Calculated properties

formula  space group  system  functional  remark  result
O-vacancy defect near the interface between HfSiO$_4$ and Si(001)  -  0.9 Å into the amorphous HfSiO4 from interface 1, the upper (001) face of Si against HfSiO4, total charge 0, reaction: Si-Si + H2 → Si-H + H-Si  r2SCAN + harmonic transition-state theory  one path at one site in one model; only H's modes are counted; no tunnelling; not checked against measurements  hydrogen-to-deuterium isotope effect on the forward reaction rate at 125 °C 2.4; hydrogen-to-deuterium isotope effect on the forward reaction rate at 400 °C 2.2; ratio of reverse rate constants for H and D, k$_r$(H)/k$_r$(D), at 125 °C 3.0; ratio of reverse rate constants for H and D, k$_r$(H)/k$_r$(D), at 400 °C 2.1
cubic Rh  Fm-3m, no. 225  (111) cleavage with Te replacing Rh atoms at the fracture plane, 4.0 Te atoms/nm² (1 per 4 primitive surface cells), charge-neutral supercell, cleaved between atomic layers 2.19 Å apart  PBEsol on rescaled r2SCAN geometries  the same calculation in r2SCAN missed its lab check  change in relaxed cleavage energy per tellurium atom (energy of segregation from the crystal to the cleaved surface, negative means embrittlement) -1.89 eV; relative change in relaxed work of separation with respect to the pure crystal -24.9 %
dissociative electron ionization of gas-phase Co(CO)$_2$(NO)(py) in which the charge goes to the released pyridine, with neutral Co(CO)$_2$(NO) and 2 outgoing electrons  -  py: pyridine  PBE0-D3(BJ)//ωB97X-D3(BJ)  not checked against measurements  reaction threshold energy from thermochemistry at 0 K 10.06 eV
cubic Y$_2$O$_3$  Ia-3, no. 206  nitrogen-silicon pair (N$_\text{O}$–Si$_\text{Y}$), C1-symmetric defect with net charge 0  RPBE at r2SCAN's lattice  -  d(N–Si) at the defect 1.749 Å; mean separation of the defect's silicon atom from 3 neighbouring oxygen atoms 1.738 Å
amorphous InGaZnO_x (In/Ga/Zn molar ratio 5/1/6)  -  Zn atom (neighbours O at 1.95, 2.01, 2.08, 2.09 and 2.33 Å; nearest metal Zn at 2.83 Å; 3.82 Å from the defect) at interstitial H (charge +1; as a hydroxyl; nearest metals In at 2.6 Å, Zn at 2.7 Å, In at 2.8 Å, In at 2.8 Å and Ga at 2.9 Å)  LAK on r2SCAN geometries  such values missed their lab check; a learned potential made the glass  ⁶⁷Zn quadrupole coupling constant (C_Q) 31.3 MHz; EFG tensor asymmetry 0.50
rutile SnO$_2$  -  manganese dopant on a tin site (Mn$_\text{Sn}$), total magnetic moment 3 μB for q = 0 and 4 μB for q = -1  r2SCAN  one charge would lose its carrier to a band; from an extrapolated curve; such values missed their lab check  E$_{rel}$ (q = -1, from the q = 0 geometry) 0.88 eV; Huang–Rhys factor in charge state -1, starting from the geometry of charge state 0 17
Ni(Me-amd) adsorbed on Al-terminated Ni2Al3(10-11)  -  Me-amd: N,N'-dimethylacetamidinate  r2SCAN+rVV10//rev-vdW-DF2  the same calculation in rev-vdW-DF2 missed its lab check  formation energy taking Ni(s), CH$_4$(g), NH$_3$(g) and H$_2$(g) as the reference states 2.63 eV
single Au atom adsorbed at an A-type, square-microfaceted step of Os(0001)  -  -  transition-state theory on r2SCAN+rVV10  this method missed its lab check on barriers  hop frequency per pathway along the bottom of the step at 25 °C 5700 s⁻¹; hop frequency per pathway along the bottom of the step at 100 °C 320000 s⁻¹; hop frequency per pathway along the bottom of the step at 250 °C 3.3e+07 s⁻¹; hop frequency per pathway along the bottom of the step at 400 °C 4.2e+08 s⁻¹
clean platinum (111) surface  -  ordered monolayer of the carboxylic acid C7H5F9O2 (R-COOH → RCOO* + ½ H2, R = 1H,1H,2H,2H-perfluorohexyl)  BEEF-vdW on rev-vdW-DF2 geometries  not checked against measurements; a small difference, which magnifies errors  grafting energy per additional molecule between grafting densities of 2.50 and 3.00 nm⁻² (negative = favourable) -0.6 eV; grafting energy per additional molecule between grafting densities of 3.00 and 3.75 nm⁻² (negative = favourable) -0.2 eV
amorphous InGaZnO_x (In/Ga/Zn molar ratio 1/3/2)  -  O atom (bonded to 1 In, 1 Ga and 2 Zn; 2.55 Å from the defect) at an O vacancy (charge 0; the missing O was bonded to 2 Ga and 1 Zn; nearest metals Ga at 1.5 Å, Ga at 1.5 Å, Zn at 2.0 Å, Ga at 2.9 Å and Zn at 3.5 Å)  HSE06 on r2SCAN geometries  such values missed their lab check; a learned potential made the glass  nuclear quadrupole coupling constant C_Q of ¹⁷O -1.84 MHz
Ge at the Σ7 (321)/[-111] symmetric tilt GB in bcc Mo  -  optimal segregation site, A = 0.93 nm² per solute atom  r2SCAN  -  shortest Ge-Mo distance from the solute 2.54 Å; q$_{Bader}$ of the Ge solute -0.67 e; Voronoi volume of the Ge solute 15.3 Å³
pristine Nb(110) surface  -  reaction H2O → OH* + H* (dissociative adsorption), 1.23 nm² surface cell  r2SCAN+rVV10  -  d(H–O) at the TS (bond cleaved) 1.10 Å; lower bound on ν$_{imag}$ at the transition state 489 cm-1
Al-doped rock-salt MgO (2 Al replacing Mg, 1 Mg vacancy, 16 formula units)  -  minimum-energy configuration among those examined, no residual stress, sp. gr. I4/mmm  r2SCAN+rVV10  not checked against measurements  theoretical energy band gap 5.81 eV
amorphous InGaZnO_x (In/Ga/Zn molar ratio 5/1/3)  -  O atom (bonded to 3 In and 1 Ga; to 2 In and 1 Ga without the defect; 3.03 Å from the defect) at interstitial H (charge -1; as H on metal; nearest metals Zn at 1.7 Å, In at 1.9 Å, Zn at 2.5 Å, Ga at 2.9 Å and In at 3.2 Å)  HSE06 on r2SCAN geometries  such values missed their lab check; a learned potential made the glass; usually not the lowest form at this charge  nuclear quadrupole coupling constant C_Q of ¹⁷O 4.09 MHz
a-InGaO (In:Ga = 2:1)  -  O atom (bonded to 4 In; 3.16 Å from the defect) at interstitial H (charge -1; as H on metal; nearest metals In at 2.0 Å, In at 2.0 Å, Ga at 3.0 Å, Ga at 3.2 Å and In at 3.5 Å)  HSE06 on r2SCAN geometries  such values missed their lab check; a learned potential made the glass; usually not the lowest form at this charge; includes a lasting rearrangement of the glass  nuclear quadrupole coupling constant C_Q of ¹⁷O 1.98 MHz
a single Hf adatom at an A step (with a square microfacet) of Ni(111)  -  -  transition-state theory on RPBE  the same calculation in r2SCAN+rVV10 missed its lab check on barriers  per-path rate constant for adatom hopping on the terrace at 25 °C 5.6e+10 s⁻¹
am-In$_2$O$_3$  -  In atom (bonded to 6 O; 3.51 Å from the defect) at an O vacancy holding one H (charge +1; as H on metal; the missing O was bonded to 4 In; nearest metals In at 2.3 Å, In at 2.4 Å, In at 2.5 Å, In at 2.6 Å and In at 3.5 Å)  r2SCAN  not checked against measurements; a learned potential made the glass; without the cell's charged background, about 0.2 eV higher per unit of positive charge; with the core hole its sign may differ  ΔE$_B$(In 1s, initial state) with respect to the pristine-film In average 0.08 eV; defect-induced initial-state shift in the In 1s binding energy of the same atom 0.05 eV
thermal atomic layer deposition of Ir by exposing Ir(211) to (η⁵-C₅H₄Et)Ir(η⁴-1,3-C₆H₈), O$_2$ and H$_2$ in that order  -  doses: 10 Pa for 2 s then 100 Pa for 10 s then 100 Pa for 10 s, with 5 s purges, chd: 1,3-cyclohexadiene  a mean-field microkinetic model on r2SCAN+rVV10//rev-vdW-DF2 (worse than guessing on published processes)  this model missed its lab check; every site acts as a step edge in the model; the precursor already loosens a ligand as it lands; the model has no sink for the precursor's carbon, so any that stays limits growth; no growth of Ir; that may be false, as this functional puts deposition too far uphill; a gap in growth may be false, as a full layer can jam in the model  net growth per cycle (GPC) of Ir at 100 °C 0.019 atoms/nm²; net growth per cycle (GPC) of Ir at 200 °C 0.018 atoms/nm²; net growth per cycle (GPC) of Ir at 300 °C 0.032 atoms/nm²; net growth per cycle (GPC) of Ir at 400 °C 0.13 atoms/nm²
praseodymium-doped o-HfO$_2$ (Pbcn), dopant content 12.5% of cation sites, compensating oxygen-vacancy content 3.12% of oxygen sites  -  0 GPa, Hf$_{28}$Pr$_4$O$_{62}$ quasirandom supercell, single configuration  r2SCAN+rVV10  -  ECN of Pr 6.5; mean bond length at Pr sites 2.370 Å; ECN of Hf 5.8; mean bond length at Hf sites 2.089 Å; ECN of O 2.9; mean bond length at O sites 2.106 Å
stibnite Sb2S3  Pnma  Si on S's site, on the 4c site with 3 Sb neighbours at a mean 2.75 Å  HSE06  -  (+4/0) defect level above the top of the valence band 1.24 eV; (+4/0) defect level below the bottom of the conduction band 0.60 eV; (0/-2) defect level above the top of the valence band 1.29 eV; (0/-2) defect level below the bottom of the conduction band 0.54 eV
Si$_{40}$O$_{70}$ model of amorphous SiOₓ with x = 1.75  -  reaction Si-Si + H2 → Si-H + H-Si of one molecule with one Si-Si bond, at one 2.33 Å bond picked for a low transition state and as typical, with the attacked Si bonded to 3 O and 1 Si, and the leaving Si to 2 O and 2 Si at angles of 103°, 113° and 114° to the bond  r2SCAN+rVV10  barely checked against measurements; the glass is a bond-switching model; other bonds change too; probably about 0.2 eV too low, to judge by coupled cluster on molecules  saddle-point energy (isolated molecule + pristine glass taken as zero) 2.26 eV; activation energy relative to the molecule's lowest-energy state next to the bond 2.36 eV
Zr-N cleavage by aqueous HF$_2$⁻ etchant on surface-oxidized Zr nitride (surface cluster model Zr(OH)$_3$-NHZr(OH)$_3$)  -  3 additional explicit water molecules, 1 M etchant, pathway in which the metal first binds the incoming group  r2SCAN-D4/SMD//B3LYP-D4  this method missed its lab check; the metal has fewer neighbors than in many solids, so may react far more easily than its film; the metal may hold too few waters; ωB97M-V's barriers on metals are below measured ones; forms with a further bridge, which can be much lower, were left out  ΔG‡ at 25 °C (maximum rise in G from the reactants or any prior minimum) 61.4 kJ mol⁻¹; log10 of the pseudo-first-order Eyring rate constant per bond in s⁻¹ at 25 °C and 1 mol/L etchant 2.0
AlN(0001), with three F for every four top Al atoms  -  surface Al atom (bonded to 3 N, and to N of the adsorbate; 1.6 Å below the adsorbate-free surface's top heavy atom; one of 2 alike) beside intact adsorbed Hf(NMe2)4, coverage 1.00 per nm²  PBEsol ΔSCF on r2SCAN+rVV10 geometries  its lab check passed, but had no case like this; the slab has an unscreened polarization field; partly dissociated, with a bond stretched by over 18%; the slab's own field lowers the top's lines by roughly 0.55 eV against the substrate's; a bond of the surface opens  Al 2p3/2 binding energy shift relative to the substrate peak 0.03 eV
3C-SiC  -  boron dopant on a silicon site (B$_\text{Si}$), total magnetic moment 1 μB for q = 0 and 0 μB for q = -1  r2SCAN + one-dimensional multiphonon theory with HSE06 coupling  such values missed their lab check badly, and real capture can be far faster  electron capture cross-section σ$_n$ at room temperature via direct multiphonon emission, defect charge q = 0 before capture 1e-16 cm²
a-GaZnO (Ga:Zn = 1:1)  -  Ga atom (bonded to 4 O; 3.18 Å from the defect) at an O vacancy holding one H (charge -1; as H on metal; the missing O was bonded to 1 Ga and 3 Zn; nearest metals Zn at 1.7 Å, Zn at 1.9 Å, Ga at 2.2 Å, Zn at 2.6 Å and Ga at 3.2 Å)  r2SCAN  not checked against measurements; a learned potential made the glass; metals trap two of the electrons; without the cell's charged background, about 0.2 eV higher per unit of positive charge; with the core hole its sign may differ  ΔE$_B$(Ga 1s, initial state) with respect to the pristine-film Ga average -0.56 eV; defect-induced initial-state shift in the Ga 1s binding energy of the same atom -0.27 eV
Si0.5Ge0.5(100)-(2×1), with one H on each dimer atom  -  etch step (*Ge)(*Si)GeF2 + HF(g) → (*Ge)GeF3 + *SiH (HF breaking the Ge-Si back bond; once the site has reacted with 1 HF), at the Ge that starts bonded to F at 1.75, F at 1.77, Si at 2.39 and Ge at 2.43 Å, whose 2.39 Å bond breaks, 1.22 nm² cell  HSE06-D3(BJ)//r2SCAN+rVV10  not checked against measurements; one random arrangement of the alloy  ΔE$_{ads}$ prior to reaction (< 0 when bound) -0.37 eV; energy of the product state with respect to the non-interacting reactants -0.10 eV
polar o-HfO$_2$ with 3.12% of the cations replaced by Be and 1.56% of the O sites left vacant as compensation  -  (001) epitaxial film, 0% biaxial strain, alloy modeled by one Hf$_{31}$BeO$_{63}$ SQS, polarization reversal of 32 formula units along the lowest path found without constraints  HSE06 on r2SCAN+rVV10 geometries  -  theoretical energy band gap (at the transition state) 5.06 eV
unsupported (10-10) nanosheet of 6 cation layers taken from the wurtzite polymorph of ZnO (P6_3mc)  -  2×1, bare, 1 Be for Zn per cell (34 Å²), dopants in the middle layers of the film  PBEsol on r2SCAN+rVV10 geometries  not checked against measurements  solution energy (taking up wurtzite BeO and giving off wurtzite ZnO) 0.456 eV per Be; magnitude of the dopant-induced change in the vacuum potential step across the slab 0.06 eV
alpha-Al2O3  R-3c  Y on Al's site next to interstitial O, charge +1, spin 1/2, about C1 symmetry, nucleus: O with 4 Al at 1.86 to 2.03 Å, 2.33 Å from the atom with the most spin  r2SCAN on HSE06 geometries  in a test radical the isotropic part was over 25% off the all-electron value  ¹⁷O hyperfine coupling (A$_{xx}$ + A$_{yy}$ + A$_{zz}$)/3 -26.6 MHz; anisotropic part b of the ¹⁷O hyperfine interaction (A∥ = a$_{iso}$ + 2b) -20.6 MHz
MnCl2(10-14)  -  reaction Mn(NH2)* + Cl* + NH3(g) → Mn(NH2)2* + HCl(g) at a top Mn atom (originally bonded to 5 Cl), 1.58 nm² cell  RPBE//r2SCAN+rVV10  not checked against measurements  ΔE of ligand uptake 0.96 eV
gaseous VI  -  name: vanadium monoiodide  binary-encounter-Bethe (BEB) theory on Hartree-Fock orbitals with an ωB97M-V threshold  not checked against measurements; its ionization threshold is unsure  total electron-impact ionization cross section at 50 eV 11.5 Å²; total electron-impact ionization cross section at 70 eV 11.2 Å²; total electron-impact ionization cross section at 100 eV 10.3 Å²; total electron-impact ionization cross section at 200 eV 7.73 Å²; total electron-impact ionization cross section at 500 eV 4.43 Å²; total electron-impact ionization cross section at 1000 eV 2.67 Å²
Hf(NH$_3$)Br$_3$* → Hf(NH$_3$)Br$_2$* + Br* on Hf/N-terminated HfN(100)  -  -  r2SCAN+rVV10//rev-vdW-DF2  this method puts whole depositions too far uphill  reaction energy for separately adsorbed reactants and products -0.04 eV